Simulation summary

| formula | symmetry | system | method | result |
|---|---|---|---|---|
| hexagonal Ni₆RuZn | P6̄m2 | H interstitial | r2SCAN | H binding energy (one added atom) -0.06 eV; change in cell volume induced by one extra hydrogen atom 1.9 Å3; change in total magnetic moment of the cell on adding one H atom -0.59 μ_B; net magnetic moment reduction caused by one added H atom 0.59 μ_B |
| tetragonal CuPt₈ | I4/mmm | - | r2SCAN | atomic volume 14.9 Å³ per atom |